Simulation summary

Within DFT (r2SCAN), Mg1 Y1 Zn3 (Cmcm) is found to have a universal anisotropy index (5G_V/GR + KV/KR − 6) of 1.2.
Within r2SCAN + SOC, Zr3CoCu2 (Cmmm) is found to have a magnetocrystalline anisotropy K of 0.0071 MJ/m³ and a magnetocrystalline anisotropy (MCA) of 0.0045 meV per magnetic atom.
Sr3AuGa3Ge2 (P-62m) was studied in DFT (r2SCAN), where its magnitude of e²qQ/h at the Au site equals 73.2 MHz and its highest zero-field quadrupole resonance frequency of the Au nuclei equals 36.6 MHz.
Within DFT (r2SCAN), Pd3 Pt1 Sb2 (Cmc2₁) is found to have an EFG tensor eigenvalue Vzz for Pt of -7.45 ×10²¹ V/m² and a quadrupole asymmetry parameter for platinum of 0.91.
Within r2SCAN+rVV10, the 197Au Mössbauer spectrum of CsAuPo (Pmma) is found to have a quadrupole splitting (QS) at the Au site of -4.26 mm/s, an EFG tensor eigenvalue Vzz for Au of -38.6 ×10²¹ V/m² and a quadrupole asymmetry parameter for gold of 0.50.
Ti2IrPt (P4/mmm) was studied in DFT (r2SCAN), where its magnitude of e²qQ/h at the Ir site equals 98.6 MHz, its highest zero-field quadrupole resonance frequency of the Ir nuclei equals 49.3 MHz, its EFG tensor eigenvalue Vzz for Pt equals 0.14 ×10²¹ V/m² and its quadrupole asymmetry parameter for platinum equals 0.00.
Ba3 P3 Sn1 (P2₁/c) was studied in HSE06 + SOC, where its undoped Seebeck coefficient at 600 K equals 404 μV/K.
Np1 Rb2 S4 Sc1 (P2/m) was studied in r2SCAN+rVV10, where its magnetization M equals 0.0 μB/atom.
Within r2SCAN + SOC, VFe2Ni6 (C2/m) is found to have a magnetocrystalline anisotropy K of 0.087 MJ/m³, a magnetocrystalline anisotropy (MCA) of 0.0060 meV per magnetic atom, a magnetocrystalline anisotropy field μ₀H_A of 0.24 T, a κ (magnetic hardness) of 0.36 and an upper bound on (BH)_max of 129 kJ/m³.
Ag1 Br6 Hg2 Rb1 (C2/c) was studied in r2SCAN+rVV10, where its EFG tensor eigenvalue Vzz for Hg equals -9.10 ×10²¹ V/m², its quadrupole asymmetry parameter for mercury equals 0.97, its magnitude of e²qQ/h at the Hg site equals 85.1 MHz and its highest zero-field quadrupole resonance frequency of the Hg nuclei equals 48.8 MHz.
Within G0W0@r2SCAN, plus r2SCAN's shift by spin-orbit coupling, chalcostibite copper antimony disulfide (at the r2SCAN+rVV10 geometry) is found to have a calculated band-gap energy of 1.6 eV. When it is measured, the band gap is 1.5 eV (direct, p-type).
Within hybrid DFT (HSE06), Cd2 F6 K1 (P-31m) is found to have a calculated band-gap energy of 0.3 eV.
Fe4 Ga1 Ir1 (P4/mmm) was studied in DFT (r2SCAN), where its EFG tensor eigenvalue Vzz for Ir equals -6.44 ×10²¹ V/m², its quadrupole asymmetry parameter for iridium equals 0.00, its magnitude of e²qQ/h at the Ir site equals 127 MHz and its highest zero-field quadrupole resonance frequency of the Ir nuclei equals 63.5 MHz.
Within r2SCAN with HSE06 band edges, a Br antisite on the O site (Br_O) in B1 Ba2 Br1 O3 (P-3m1) (in the growth regime where the defect forms most readily) is found to have a formation energy E_f of the defect with charge +1 for a Fermi level at the top of the valence band of -0.76 eV.
Within DFT (r2SCAN), gold-197 Mössbauer spectra of Ag3 Au1 Sr1 (Cmcm) is found to have a quadrupole splitting (QS) at the Au site of -2.83 mm/s, an EFG tensor eigenvalue Vzz for Au of -26.6 ×10²¹ V/m² and a quadrupole asymmetry parameter for gold of 0.00.
Mn3 Rh3 Se8 (R-3m) was studied in r2SCAN + SOC, where its magnetocrystalline anisotropy K equals 0.16 MJ/m³ and its magnetocrystalline anisotropy (MCA) equals 0.097 meV per magnetic atom.
Within r2SCAN shifted to the HSE06 gap, H1 Pd1 Rb1 (Cmcm) is found to have an α_direct at λ = 589 nm of 3.8 per μm.
Cu1 In4 Mn1 S8 (R3m) was studied in r2SCAN + SOC, where its magnetocrystalline anisotropy K equals 0.0027 MJ/m³ and its magnetocrystalline anisotropy (MCA) equals 0.0050 meV per magnetic atom.
Ra2AcRuO6 (C2/m) was studied in r2SCAN + SOC, where its magnetocrystalline anisotropy K equals 0.014 MJ/m³ and its magnetocrystalline anisotropy (MCA) equals 0.014 meV per magnetic atom.
Au1 C2 Zr3 (P6₃/mmc) was studied in DFT (r2SCAN), where its ratio of bulk modulus to shear modulus equals 2.10.
Within r2SCAN+rVV10 shifted to the HSE06 gap, CsVSe2S (P-1) is found to have a calculated absorption onset energy minus bandgap of 0.16 eV, a lowest photon energy with direct absorption coefficient α_dir ≥ 10 μm⁻¹ of 1.62 eV, an α_direct at λ = 589 nm of 6.6 per μm and a limiting efficiency of a 0.5-micrometre-thick solar cell based on the direct absorption spectrum of 26.4 %.
Within r2SCAN with HSE06 band edges, a Cl dopant on an O site (Cl_O) in two-layer pseudowollastonite (calcium metasilicate) (Wyck. 8f, x/a = 0.23, y/b = 0.4, z/c = 0.39) is found to have a ZPL energy for hole capture by the -1 charge state of 4.18 eV, a Franck-Condon shift dFC for capture of a hole by a center of charge -1 of 1.95 eV, a mean energy of the phonons coupled to hole capture by a centre of charge -1 of 62 meV, a classical activation energy for non-radiative capture of a hole by the defect with charge -1 of 0.64 eV, an emission peak energy for radiative hole capture in charge state -1 of 2.23 eV and a spectral width of the emission at room temperature (h⁺ capture, initial q = -1) of 0.89 eV.
Within DFT (r2SCAN), a neutral C vacancy in 2H-SiC (P63mc) (C-rich) is found to have a change in total magnetic moment of 0.0 Bohr magnetons.
Ir1 La1 Mg1 Si2 (I-4m2) was studied in DFT (r2SCAN), where its EFG tensor eigenvalue Vzz for Ir equals -8.62 ×10²¹ V/m², its quadrupole asymmetry parameter for iridium equals 0.00, its magnitude of e²qQ/h at the Ir site equals 170 MHz and its highest zero-field quadrupole resonance frequency of the Ir nuclei equals 85.0 MHz.